Simulation summary

PBEsol ΔSCF on r²SCAN+rVV10 geometries run on hydroxylated monoclinic HfO2(001), with 7.6 bridging OH per nm², surface Hf atom (bonded to 6 O, and to F of the adsorbate; 1.0 Å below the adsorbate-free surface's top heavy atom) beside reacted HF (split into F (on Hf) and H (on O)), coverage 0.95 per nm² (remark: its lab check passed, but had no case like this; other products may be lower; less sure for a transition metal in a compound) finished: Hf 4f7/2 CLS relative to the substrate component = 0.41 eV